Computed values

crystal & symmetry & system & functional & remark & result \\
\hline
Cr$_3$Te$_4$ & R$\bar{3}$, no. 148 & - & r²SCAN & - & formation energy -0.06 eV/atom \\
V$_2$OF$_5$ & C2, no. 5 & -1.2% biaxial strain in the (001) plane & GGA-PBEsol & - & net spin moment 0.38 μB/atom \\
Ga$_6$PAs$_5$ & Cm, no. 8 & -2% biaxial strain in the (010) plane & GGA-PBEsol & - & V/N 21.6 Å³ per atom \\
Y$_2$FePt$_3$Si$_4$ & P$\bar{4}$m2, no. 115 & - & r²SCAN & - & bulk modulus 169 GPa \\
Pd$_5$Mg & P$\bar{6}$2m, no. 189 & - & MACE-MPA-0 (machine-learned potential) & - & modulus of rigidity (Hill average) 40.67 GPa; E$_{VRH}$ 110.0 GPa; C11 182.9 GPa; C12 109.5 GPa; C13 78.04 GPa; C33 217.2 GPa \\
TiMoReS$_6$ & Cm, no. 8 & - & r2SCAN+D3(BJ) & - & V/N 17.9 Å³ per atom \\
Mg$_4$MnSTe$_4$ & I$\bar{4}$, no. 82 & - & r²SCAN & - & theoretical bandgap energy 2.32 eV \\
Ge$_2$H$_2$Cl$_4$ & P2$_1$/c, no. 14 & - & TASK & doubtful & m$_e$* 4.14 m0 \\
NbVO$_5$ & Cc, no. 9 & +3% uniaxial strain along [010], other dimensions held & r²SCAN & - & mean nearest-neighbour (NN) spacing 1.777 Å; shortest O–neighbor distance in the first coordination shell 1.628 Å; longest O bond length in the first coordination shell 2.174 Å \\
W$_2$Se & C2/m, no. 12 & - & GGA-PBEsol & - & theoretical bandgap energy 0.00 eV \\
TiNbSn$_2$As$_2$ & P4mm, no. 99 & +4.5% biaxial strain in the (001) plane & PET-MAD-S 1.6 (machine-learned potential) & - & strain energy per atom 59.21 meV per atom; average in-plane stress (tensile positive) 9.041 GPa \\
beta-magnesium pyrophosphate & C2/m, no. 12 & - & HSE & - & theoretical bandgap energy 7.46 eV \\
ordered Ti$_2$Te$_{2.5}$S$_{0.5}$ & C2/m, no. 12 & - & PET-MAD-S 1.6 (machine-learned potential) & - & formation energy -0.95 eV/atom \\
Ta$_2$W$_3$Ge & Cmmm, no. 65 & - & GGA-PBEsol & - & formation energy 0.03 eV/atom \\
WGaBr$_6$ & F$\bar{4}$3m, no. 216 & - & GGA-PBEsol & - & DOS near E$_F$ (about ±0.2 eV) 0.815 states/eV per atom \\
Mg$_2$AgAu$_3$Cu$_{10}$ & Cm, no. 8 & - & HSE & doubtful: this method may have relaxed the cell to another structure than the given one & V/N 14.5 Å³ per atom \\
U2Pd2Sn & P4/mbm & - & GGA-PBEsol & - & net spin moment 0.85 μB/atom \\
CsTlSnF6 & P312 & - & HSE & - & V/N 24.2 Å³ per atom \\
zinc-blende HgSe & F-43m & - & GGA-PBEsol & - & relative energy vs. the P63/mmc polymorph -111.4 meV per atom \\
Ti$_2$SnS$_3$Se$_3$ & P3m1, no. 156 & -1% uniaxial strain along [1-100] & BEEF-vdW & - & theoretical bandgap energy 0.00 eV \\
rutile tungsten dioxide & P4$_2$/mnm, no. 136 & at 4.5 GPa & GGA-PBEsol & - & DOS near E$_F$ (about ±0.2 eV) 0.281 states/eV per atom \\
Fe$_7$Pb & I4/mmm, no. 139 & - & PBEsol+DMFT & - & maximum long-time d-shell magnetic moment in the paramagnetic phase 2.384 Bohr magnetons; max. instantaneous d moment 2.627 Bohr magnetons \\
Zr$_2$NbMo$_3$ & R$\bar{3}$m, no. 166 & - & GGA-PBEsol & without LO-TO splitting & highest Γ-point phonon frequency 328 cm-1 \\
SnAsS3 & R-3 & on the lattice of SnPS3 & DFT-LDA & - & direction-averaged hole mass m$_h$ (harmonic mean) 0.662 m0 \\
Ga2Al4AsBi5 & P3m1 & -2% biaxial strain in the (11-20) plane & r²SCAN & - & V/N 29.7 Å³ per atom \\
TaWAl6 & C2/m & - & rev-vdW-DF2 & - & theoretical bandgap energy 0.00 eV \\
MnGa$_4$ & Im$\bar{3}$m, no. 229 & -1% biaxial strain in the (110) plane & DFT-LDA & not the ground state & V/N 16.1 Å³ per atom \\
h-BN & P63/mmc & -3.6% uniaxial strain along [1-100] & r2SCAN+rVV10 & - & m$_e$* 0.54 m0 \\
CoIrAl & F-43m & - & GGA-PBEsol & - & V/N 15.4 Å³ per atom \\
Ca2PbBiO6 & R3 & - & MACE-MPA-0 (machine-learned potential) & - & modulus of rigidity (Hill average) 44.82 GPa; E$_{VRH}$ 117.5 GPa; C11 180.4 GPa; C12 91.45 GPa; C13 68.63 GPa; C33 130.8 GPa \\
MgCoIrSn & F-43m & - & HSE & - & V/N 15.7 Å³ per atom \\
LuCuP$_2$Se$_6$ & P$\bar{3}$1c, no. 163 & - & HSE06+D3(BJ) & - & theoretical lowest direct bandgap 2.030 eV \\